Computed values

## t-ZrO2 (001) slab in vacuum (P42/nmc, 6 cation layers), indexed on a 3.6 × 3.6 × 5.2 Å cell, with 1 × (O added as a peroxide) on each face per 26 Å² cell
HSE06 on r²SCAN+rVV10 geometries results
remark: not checked against measurements; the k-mesh can miss a band edge
ionisation energy (mean of both faces): 8.20 eV
electron affinity (mean of both faces): 3.21 eV
calculated band gap (counting any surface states): 4.99 eV

## a free-standing (100) film of 6 cation layers cut from antipolar orthorhombic (Pbca) HfO2, indexed on a 10.0 × 5.2 × 5.0 Å cell, with 1 HCl taken up on each face per 26 Å² cell
HSE06 on r²SCAN+rVV10 geometries results
remark: not checked against measurements; sensitive to the arrangement of H; the k-mesh can miss a band edge
ionisation energy (mean of both faces): 8.86 eV
electron affinity (mean of both faces): 3.28 eV
calculated band gap (counting any surface states): 5.58 eV

## a free-standing (100) film of 6 cation layers cut from polar orthorhombic (Pca21) Hf0.5Zr0.5O2, polar axis c, Hf and Zr in alternate planes, with 4 H2O taken up on each face per 26 Å² cell
HSE06 on r²SCAN+rVV10 geometries results
remark: not checked against measurements; some molecules are loosely bound and turn easily; sensitive to the arrangement of H; the k-mesh can miss a band edge
ionisation energy (polarization's positive face): 6.38 eV
ionisation energy (polarization's negative face): 6.66 eV
electron affinity (polarization's positive face): 0.97 eV
electron affinity (polarization's negative face): 1.25 eV
calculated band gap (counting any surface states): 5.41 eV